According to r2SCAN+rVV10 with HSE06 band edges, Pnma Ca2GeO4(010) on I-42d CuAlS2(101) has a valence band offset Ev(film) − Ev(substrate) of -2.98 eV and a conduction band offset Ec(film) − Ec(substrate) of -0.66 eV.

At the r2SCAN+rVV10 level, the aluminum arsenide (110)/zinc tin arsenide (110) interface (remark: not checked against measurements) shows a valence band offset Ev(film) − Ev(substrate) of -0.71 eV and a conduction band offset Ec(film) − Ec(substrate) of 0.68 eV.

According to r2SCAN+rVV10 with HSE06 band edges, the barium indate (100)/lithium bromide (100) interface has a valence band offset Ev(film) − Ev(substrate) of 1.74 eV and a conduction band offset Ec(film) − Ec(substrate) of -2.22 eV.

According to r2SCAN+rVV10 with HSE06 band edges, the lanthanum yttrium oxide (001)/K₂PtS₂(011) interface has a valence band offset Ev(film) − Ev(substrate) of -1.25 eV and a conduction band offset Ec(film) − Ec(substrate) of 2.70 eV.

According to r2SCAN+rVV10 with HSE06 band edges, the germanium selenide (001)/aluminum phosphide (110) interface has a valence band offset Ev(film) − Ev(substrate) of 0.81 eV and a conduction band offset Ec(film) − Ec(substrate) of -0.13 eV.

At the r2SCAN+rVV10 level, the cubic cadmium sulfide (110)/silver indium selenide (110) interface (remark: not checked against measurements) shows a valence band offset Ev(film) − Ev(substrate) of -0.95 eV and a conduction band offset Ec(film) − Ec(substrate) of 0.22 eV.

At the r2SCAN+rVV10 level, the copper aluminum disulfide (101)/copper gallium sulfide (101) interface, lattice match 3 (remark: this method missed its lab check) shows a valence band offset Ev(film) − Ev(substrate) of -0.21 eV and a conduction band offset Ec(film) − Ec(substrate) of 0.75 eV.

At the r2SCAN+rVV10 with dielectric-dependent hybrid r2SCAN band edges level, the AlInAs₂(100) [zincblende (110)]/AlInP₂(112) [zincblende (110)] interface, lattice match 4 (remark: not checked against measurements) shows a valence band offset Ev(film) − Ev(substrate) of 0.58 eV and a conduction band offset Ec(film) − Ec(substrate) of -0.21 eV.

At the r2SCAN+rVV10 with HSE06 band edges level, the magnesium fluoride (110)/CdZnTe₂(100) [zincblende (110)] interface shows a valence band offset Ev(film) − Ev(substrate) of -5.91 eV and a conduction band offset Ec(film) − Ec(substrate) of 2.19 eV.

According to r2SCAN+rVV10 with HSE06 band edges, Fm-3m LaP(100) on Fm-3m HfO2(111) has a valence band offset Ev(film) − Ev(substrate) of 3.44 eV and a conduction band offset Ec(film) − Ec(substrate) of -1.91 eV.

At the r2SCAN+rVV10 with HSE06 band edges level, the barium peroxide (001)/magnesium silicon arsenide (001) interface shows a valence band offset Ev(film) − Ev(substrate) of 0.01 eV and a conduction band offset Ec(film) − Ec(substrate) of 2.11 eV.

At the r2SCAN+rVV10 with HSE06 band edges level, the Ba₂ZnN₂(110)/niobium pentoxide (100) interface shows a valence band offset Ev(film) − Ev(substrate) of 3.04 eV and a conduction band offset Ec(film) − Ec(substrate) of 0.12 eV.

According to r2SCAN+rVV10 with HSE06 band edges, the strontium nitride iodide (0001)/gallium phosphide (111)B interface has a valence band offset Ev(film) − Ev(substrate) of -1.76 eV and a conduction band offset Ec(film) − Ec(substrate) of -1.17 eV.

At the r2SCAN+rVV10 with HSE06 band edges level, the zinc tin antimonide (100)/cuprous ferrite (011̄2) interface shows a valence band offset Ev(film) − Ev(substrate) of 0.90 eV and a conduction band offset Ec(film) − Ec(substrate) of -0.45 eV.

According to r2SCAN+rVV10 with dielectric-dependent hybrid r2SCAN band edges, the silver iodide (110)/cadmium telluride (110) interface (remark: not checked against measurements) has a valence band offset Ev(film) − Ev(substrate) of -0.57 eV and a conduction band offset Ec(film) − Ec(substrate) of 0.78 eV.

At the r2SCAN+rVV10 with HSE06 band edges level, the copper germanium selenide (010)/boron phosphide (110) interface shows a valence band offset Ev(film) − Ev(substrate) of 0.26 eV and a conduction band offset Ec(film) − Ec(substrate) of -1.21 eV.

At the r2SCAN+rVV10 with dielectric-dependent hybrid r2SCAN band edges level, the magnesium germanium phosphide (001)/aluminum arsenide (100) interface, lattice match 2 (remark: not checked against measurements) shows a valence band offset Ev(film) − Ev(substrate) of -0.11 eV and a conduction band offset Ec(film) − Ec(substrate) of -0.09 eV.

According to r2SCAN+rVV10 with HSE06 band edges, the bismuth oxytelluride (103)/RbPrSe₂(101̄1) interface (remark: 4f levels left out) has a valence band offset Ev(film) − Ev(substrate) of 0.78 eV.

According to r2SCAN+rVV10 with HSE06 band edges, the zinc silicon nitride (010)/Y₃TaO₇(010) interface has a valence band offset Ev(film) − Ev(substrate) of 0.28 eV and a conduction band offset Ec(film) − Ec(substrate) of 0.10 eV.

According to r2SCAN+rVV10, the silicon(110)/gallium phosphide (110) interface has a valence band offset Ev(film) − Ev(substrate) of 0.35 eV. In the lab, the interface of Si with GaP shows a valence band offset of 0.8 eV (in size, (110) face, amorphous or crystalline Si on GaP(110), photoemission).

According to r2SCAN+rVV10 with HSE06 band edges, Pn-3m Cu2O(111) on P63/mmc LiO(0001) has a valence band offset Ev(film) − Ev(substrate) of 0.33 eV and a conduction band offset Ec(film) − Ec(substrate) of -2.08 eV.

At the r2SCAN+rVV10 with HSE06 band edges level, the barium stannate (110)/calcium pyrotantalate (110) interface shows a valence band offset Ev(film) − Ev(substrate) of -1.56 eV and a conduction band offset Ec(film) − Ec(substrate) of -2.69 eV.

At the r2SCAN+rVV10 with dielectric-dependent hybrid r2SCAN band edges level, I-42d CdGeAs2(101) on I-42d AgAlSe2(101), fit 2 (remark: this method missed its lab check) shows a valence band offset Ev(film) − Ev(substrate) of 0.82 eV and a conduction band offset Ec(film) − Ec(substrate) of -1.50 eV.

At the r2SCAN+rVV10 with HSE06 band edges level, the tetragonal barium titanate (110)/zinc silicon arsenide (110) interface shows a valence band offset Ev(film) − Ev(substrate) of -3.38 eV and a conduction band offset Ec(film) − Ec(substrate) of -1.78 eV.

According to r2SCAN+rVV10 with HSE06 band edges, the indium(I) bromide (110)/SrAu₂O₄(112) interface has a valence band offset Ev(film) − Ev(substrate) of 1.26 eV and a conduction band offset Ec(film) − Ec(substrate) of -0.57 eV.

At the r2SCAN+rVV10 with HSE06 band edges level, the lutetium oxide (100)/Ca₄P₂O(001) interface shows a valence band offset Ev(film) − Ev(substrate) of -3.70 eV and a conduction band offset Ec(film) − Ec(substrate) of -0.02 eV.

According to r2SCAN+rVV10 with HSE06 band edges, the cubic zinc sulfide (110)/Ba₂ZnBi₂(011) interface has a valence band offset Ev(film) − Ev(substrate) of -3.17 eV and a conduction band offset Ec(film) − Ec(substrate) of 0.20 eV.

According to HSE06, the cubic zinc sulfide (110)/gallium phosphide (110) interface has a valence band offset Ev(film) − Ev(substrate) of -1.09 eV. Experimentally, the interface of ZnS with GaP has a valence band offset of 0.83 eV (GaP's edge is the higher).

According to r2SCAN+rVV10 with HSE06 band edges, the SrCaGe(101)/Ca₂ZnN₂(110) interface has a valence band offset Ev(film) − Ev(substrate) of 0.20 eV and a conduction band offset Ec(film) − Ec(substrate) of -0.54 eV.

According to r2SCAN+rVV10 with HSE06 band edges, Fdd2 Ba3P4(110) on P4/nmm PrOCl(001) (remark: 4f levels left out) has a valence band offset Ev(film) − Ev(substrate) of 3.73 eV and a conduction band offset Ec(film) − Ec(substrate) of -1.09 eV.

According to r2SCAN+rVV10 with HSE06 band edges, the rhombohedral alumina(0001)/yttrium orthosilicate (111̄) interface has a valence band offset Ev(film) − Ev(substrate) of -0.08 eV and a conduction band offset Ec(film) − Ec(substrate) of 1.56 eV.

According to r2SCAN+rVV10 with HSE06 band edges, I-42d ZnGeP2(100) on P4/nmm WO3(001) has a valence band offset Ev(film) − Ev(substrate) of 1.10 eV and a conduction band offset Ec(film) − Ec(substrate) of 1.30 eV.